DFT results

Formula  Space group  System  Functional  Remark  Result
amorphous oxide with a metal composition of In:Ga:Zn = 1:1:2  -  O atom (bonded to 2 In, 1 Ga and 1 Zn; 2.99 Å from the defect) at an O vacancy (charge +2; the missing O was bonded to 1 In, 1 Ga and 2 Zn; nearest metals Zn at 2.4 Å, Zn at 2.4 Å, Ga at 2.6 Å, Zn at 3.3 Å and Ga at 3.4 Å)  r2SCAN  such values missed their lab check; a learned potential made the glass; includes a lasting rearrangement of the glass  C_Q(¹⁷O) -3.74 MHz; η_Q 0.70
a 6-atom Ni cluster on α-cristobalite SiO2(101) with 4.9 F per nm²  -  lowest heaped or upright form  r2SCAN+rVV10  -  min. d(Ni–Ni), intracluster 2.27 angstrom; minimum distance to surface O atoms 2.10 angstrom; cluster charge by Bader (QTAIM) partitioning 0.74 e; Σm_Hirshfeld over the cluster atoms (spin only) 5.8 μ_B; adhesion energy relative to the free cluster frozen in its supported geometry (positive = bound) 1.34 eV
W  Im3̄m  diffusion of interstitial N, N in 4-fold W coordination at the rate-determining saddle point for three-dimensional diffusion  r2SCAN  rough, from a coarse k-mesh  defect relaxation volume 8.9 Å3
gaseous dichlorodioxomolybdenum (MoO2Cl2)  -  Mo atom (bonded to 2 O and 2 Cl), isolated gas-phase molecule  HSE06 ΔSCF on r2SCAN+rVV10 geometries  its lab check passed, but lacked some of these elements; its calibration, in a metal, may not carry over; functionals disagree widely; less sure for a transition metal in a compound  Mo 3d5/2 CEBE (vs. vacuum, calibrated to one measured line) 240.27 eV
dissociative ionization of gaseous ZnCl(NiPr₂) into Zn(NiPr₂) + Cl⁺ + 2 e⁻ by electron impact  -  -  PBE0-D3(BJ)//ωB97X-D3(BJ)  not checked against measurements  thermochemical onset at 0 K 17.60 eV
interstitial K atom in amorphous hydrogenated silicon carbonitride, a-SiCN:H, containing 21 at.% H  -  E_F = E_g/2 above the VBM  r2SCAN+rVV10 on r2SCAN geometries  not checked against measurements; the glass is a bond-switching model; the guest binds to a flaw of the glass in some cells  most stable charge state 1 e
freestanding HfO₂ membrane with (011) faces and 5 cation layers, derived from the polar oIII polymorph (Pca2_1)  -  uncapped clean surfaces, c-axis polar  PBEsol on r2SCAN+rVV10 geometries  not checked against measurements; includes the effect of the field from its faces' net charge  surface excess energy per unit area relative to the parent crystal, averaged over both sides 1.765 J/m²; ΔE_tot w.r.t. the bulk P21/c phase 878.5 meV per cation
gas-phase dissociative electron attachment e⁻ + Si2H5(NiPr2) → SiH3SiH2NCH(CH3)2⁻ + iPr  -  parent molecule: (diisopropylamino)disilane  CCSD(T)//ωB97X-D3(BJ)  not checked against measurements  thermochemical onset at 0 K 1.36 eV
bare TiN(100) slab  -  reaction Ru(dmbd)(CO)3 → Ru(dmbd)(CO)2* + CO* (Ru(dmbd)(CO)3 = tricarbonyl(2,3-dimethylbutadiene)ruthenium) at a full inhibitor layer of butanal (bound by butanal → C4H7O* + ½ H2; 5.6 per nm²), less one molecule per cell,, 1.78 nm² surface unit cell, gas-phase pressure of 10 Pa  transition-state theory on optB88-vdW//r2SCAN+rVV10  not checked against measurements; a higher saddle may lie on the way; a spectator ligand has slipped on or left its metal; a structure isn't fully relaxed; from a constrained structure, not a true saddle; with estimated vibrations  log10 of the back-reaction rate constant in s⁻¹ at 250 °C 10.4
atomic N adsorbed on hydroxylated α-Al2O3(0001), with 15.3 bridging OH per nm²  -  adsorbate surface density 0.73 × 10¹⁸ m⁻²  ωB97M-V//r2SCAN+rVV10  not checked against measurements; at best metastable, as a reacted form is lower in r2SCAN+rVV10  adsorption energy, defined as E(adsorbate/surface) − E(surface) − E(free adsorbate) -0.09 eV; adsorption energy relative to ½ N₂ 4.92 eV
tungsten substituting for gallium together with added hydrogen near the amorphous Al₂O₃/amorphous InGa₃Zn₂O₈ interface  -  0.6 Å from interface 1 on the amorphous InGa₃Zn₂O₈ side  HSE06  one site in one model; the passivant doesn't stay bonded at the defect  net spin moment of the cell at charge +3 1 μ_B; largest atomic Hirshfeld spin population, on W, charge state +3 0.73 μ_B
the gas-phase dissociative ionization e⁻ + Si(OH)(OEt) → Si(OH)⁺ + OEt + 2 e⁻  -  -  B2GP-PLYP-D3(BJ)//ωB97X-D3(BJ)  not checked against measurements; a structure keeps a stray imaginary mode  thermochemical onset at 0 K 11.39 eV
PtS₂ on HfS₂ (antiparallel heterobilayer, AbC AcB stacking)  -  stacking written from the bottom layer up, anion sites capitalized, lattice mismatch fully accommodated by strain  HSE06 on r2SCAN+rVV10 geometries  not checked against measurements  computed energy gap 1.80 eV
reaction Al(acac)* → Al* + acac* on Al-terminated θ-CuAl2(001) precovered with 10.9 O per nm²  -  1.46 nm² cell, acac: acetylacetonate  harmonic transition-state theory on RPBE//rev-vdW-DF2  the surface itself rearranges; the layer rearranges into a lower form than its reference; the layer has a lower arrangement that the search missed; the saddle has no imaginary mode on a rigid slab; counts from the reactant's rearranged layer; the top may be too high, as its layer is in a higher form than the reactant's; may include a further rebuilding of the surface; the barrier may be too low, as DFT didn't follow the whole path  log10 k_f(200 °C) in s⁻¹ -15.7; log10 k_f(300 °C) in s⁻¹ -10.7; log10 k_f(400 °C) in s⁻¹ -7.2
bare anatase TiO₂ (101) slab  -  reaction Ti(OCH3)* + CH3OH(g) → Ti(OCH3)2* + H* (on O) at a top Ti atom (originally bonded to 5 O), simulation cell with a 1.55 nm² cross-section parallel to the surface  rev-vdW-DF2//r2SCAN+rVV10  not checked against measurements  ligand uptake energy (negative = exothermic) -1.17 eV
an isolated pair of neutral Mg and K atoms  -  lowest electronic state found, spin-unrestricted  scalar-relativistic r2SCAN  -  number of unpaired electrons (n_α − n_β) at r = 2.6 Å 1; number of unpaired electrons (n_α − n_β) at r = 2.8 Å 1; number of unpaired electrons (n_α − n_β) at r = 3 Å 1; number of unpaired electrons (n_α − n_β) at r = 3.25 Å 1; number of unpaired electrons (n_α − n_β) at r = 3.5 Å 1
Cu replacing W at the (112)[11̄0] STGB in C11b WSi₂  -  area per solute atom of 0.82 nm²  RPBE  not checked against measurements  lowest segregation energy, referenced to a substitutional site in bulk WSi₂ (negative values favour segregation) -0.37 eV
C  Fd3̄m  substitutional In (InC), energetically preferred configuration in each charge state  DD-r2SCAN  -  relaxation volume in charge state +1 with the Fermi level at the valence band maximum 15.9 Å3; trace of the relaxation volume tensor for q = +1, E_F at the CBM 16.7 Å3; linear strain dependence of the formation energy under in-plane biaxial tension on (001), defect charge +1, Fermi level pinned at the valence band edge -830 meV/%; dE_f/dε for uniaxial stress ∥ [110] (ε > 0 in tension, q = +1, E_F = E_VBM, min. over orientations) -452 meV/%; maximum strain derivative of the defect formation energy over orientations, uniaxial tension along [110], charge state +1, Fermi level at the VBM -370 meV/%
tantalum carbide Ta₂C  P3̄m1  Al incorporated on the C sublattice (AlC)  optB86b-vdW on r2SCAN geometries  not checked against measurements  dissolution energy of Al with bulk Al and diamond as reference states 6.42 eV
clean (111) facet of Cu  -  reaction [C2H5O]* + Hf(MeCp)2Me(OMe) → Me* + [C2H5O]Hf(MeCp)2(OMe) (Hf(MeCp)2Me(OMe) = methoxo(methyl)bis(methylcyclopentadienyl)hafnium) at a full inhibitor layer of ethanol (bound by EtOH → C2H5O* + ½ H2; 4.7 per nm²), less one molecule per cell,, 1.48 nm² surface unit cell, gas-phase pressure of 10 Pa  transition-state theory on rev-vdW-DF2//r2SCAN+rVV10  not checked against measurements; a higher saddle may lie on the way; an unconfirmed saddle; with estimated vibrations  log10 of net reaction events per site per second at 150 °C, disregarding competing reactions -7.7; log10 of net reaction events per site per second at 250 °C, disregarding competing reactions -6.9; log10 of net reaction events per site per second at 350 °C, disregarding competing reactions -6.3
on Mo(321), the step BH₂OC(CH₃)(CHC(CH₃)(O))(a) → acac(a) + BH₂(a)  -  acac: acetylacetonate  RPBE//rev-vdW-DF2  not checked against measurements  ΔE_rxn (species adsorbed separately) -0.72 eV
Hf-substituted anatase TiO₂ (6 Hf on Ti sites per 8 formula units)  -  single quasirandom supercell with C2/m symmetry at zero stress  DD-PBE0 on r2SCAN+rVV10 geometries  not checked against measurements  computed energy gap 4.92 eV
Al  Fm3̄m  Re_Al at the (111) CTB, referenced to the corresponding site in the bulk crystal  PBEsol on rescaled r2SCAN geometries (VASP)  not checked against measurements; the reference site may not be converged  E_site at d = 0.0 Å from the fault center (hexagonal layer) -0.024 eV; E_seg (cubic stacking, 2.3 Å from the fault midplane) 0.253 eV
otherwise H-covered Si(110)  -  cell's unreacted Si-H bonds (8, held in place) around the step BH3(g) → BH2* + H* (at two bonded surface atoms (bare Si and bare Si)), 1.3 nm² cell  PBEsol Born charges  not checked against measurements; rough, from few k-points  total IR absorption intensity of these bonds' stretches in the step's initial state (E-field along the surface normal) 58 km/mol
amorphous Si3N4 with 4.3 NH2 and 4.3 NH per nm²  -  reaction Ru(C6H6)(chd) → Ru(C6H6)* + chd (Ru(C6H6)(chd) = (benzene)(1,3-cyclohexadiene)ruthenium) at a full inhibitor layer of acetic acid (bound by AcOH + NH2* → C2H3O2* + NH3; 4.3 per nm²), 1.16 nm² cell, gas at 10 Pa  transition-state theory on rev-vdW-DF2//r2SCAN+rVV10  not checked against measurements; from a constrained structure, not a true saddle; its edge-sharing tetrahedra may be unusually reactive; one patch of a glass that a learned potential made; the constraint may raise the top; the slab has a lower form; the true top may be higher; with estimated vibrations  log10 of net reaction events per site per second at 150 °C, disregarding competing reactions -39.5; log10 of net reaction events per site per second at 250 °C, disregarding competing reactions -32.1; log10 of net reaction events per site per second at 350 °C, disregarding competing reactions -27.1
amorphous In-Ga oxide (In:Ga = 1:2)  -  Ga atom (bonded to 5 O; 3.08 Å from the defect) at an O vacancy holding one H (charge -1; as H on metal; the missing O was bonded to 2 In and 1 Ga; nearest metals Ga at 1.5 Å, In at 2.0 Å, In at 2.4 Å, Ga at 3.0 Å and Ga at 3.4 Å)  r2SCAN  such values missed their lab check; a learned potential made the glass; metals trap two of the electrons, and in HSE06 such forms are almost never as stable as charge +1; the sign means little, as η is near 1  ⁷¹Ga quadrupolar coupling constant C_Q -14.8 MHz; η_Q 0.98
gaseous SiMe3(CF3)⁺  -  doublet, cation of: trimethyl(trifluoromethyl)silane  ωB97X-D3(BJ)  -  Si Hirshfeld charge 0.53 e; Hirshfeld charge on each CH3 ligand 0.06 e; Hirshfeld charge of the trifluoromethyl group 0.31 e; Hirshfeld ρ_s(Si) 0.14; Hirshfeld fragment spin population per methyl ligand 0.03; net spin population on the trifluoromethyl moiety from Hirshfeld partitioning 0.76
zirconium silicide Zr₂Si  I4/mcm  Zr-rich by 0.2 at.%  PBEsol + dilute-defect thermodynamics  the same calculation in r2SCAN missed its lab check on diffusion in compounds; a lower path may exist  apparent c-axis diffusion activation energy at 300 °C, Si antisite–vacancy complex mechanism, formation plus migration 11.30 eV
gaseous W(OH)3  -  name: trihydroxotungsten  binary-encounter-Bethe (BEB) theory on Hartree-Fock orbitals with an ωB97M-V threshold  not checked against measurements; Hartree-Fock's electronic state may differ from DFT's; a ground state's spin is unsure  electron-impact ionisation rate coefficient for Maxwellian electrons at kT = 2 eV 4.9e-16 m³/s; electron-impact ionisation rate coefficient for Maxwellian electrons at kT = 3 eV 2.9e-15 m³/s; electron-impact ionisation rate coefficient for Maxwellian electrons at kT = 5 eV 1.5e-14 m³/s; electron-impact ionisation rate coefficient for Maxwellian electrons at kT = 10 eV 7.1e-14 m³/s
gas-phase reaction BiH2(tBu) → BiH + isobutane  -  -  ωB97M-V//PBE0-D3(BJ)  not checked against measurements; the products need a change of spin  enthalpy of activation, ΔH‡, at T = 298 K for one step 148.1 kJ/mol; one-step free-energy barrier, ΔG‡, at T = 298 K and p = 1 bar 147 kJ/mol; one-step free-energy barrier, ΔG‡, at T = 500 K and p = 1 bar 146 kJ/mol; one-step free-energy barrier, ΔG‡, at T = 700 K and p = 1 bar 146 kJ/mol
the gas-phase reaction Cu(acac)(py) → Cu(acac) + pyridine  -  acac: acetylacetonato, py: pyridine  a collision-limit estimate on ωB97M(2)//PBE0-D3(BJ)  not checked against measurements  upper bound on log10(k∞/s⁻¹) at 200 °C 2.5; upper bound on log10(k∞/s⁻¹) at 300 °C 5.3; upper bound on log10(k∞/s⁻¹) at 400 °C 7.2
the gas-phase dissociative ionization e⁻ + Mo(OMe) → Mo⁺ + OCH3 + 2 e⁻  -  -  ωB97M-V//ωB97X-D3(BJ)  not checked against measurements  thermochemical onset at 0 K 9.93 eV